Calculated properties

At the HSE06-D3(BJ)//r2SCAN+rVV10 level, the reaction Ge-O-H* + ZnEt2 → Ge-O-ZnEt* + C2H6 (next cycle's ligand exchange; following O-H* + GeCl4 → O-GeCl3* + HCl and then O-GeCl3* + H2O → O-GeCl2(OH)* + HCl and then O-GeCl2(OH)* + H2O → O-GeCl(OH)2* + HCl and then O-GeCl(OH)2* + H2O → O-Ge(OH)3* + HCl; the grafted Ge is bonded to one O of the surface) on α-cristobalite SiO2(101) with a single-silanol surface concentration of 4.9 × 10¹⁴ cm⁻² (1.63 nm² supercell) (remark: r2SCAN+rVV10 missed its lab check on barriers) shows a forward barrier from the adsorbed state of 0.90 eV, a TS energy relative to isolated reactants of 0.12 eV and an overall energy barrier including desorption (largest rise from any state to a subsequent one) of 0.90 eV.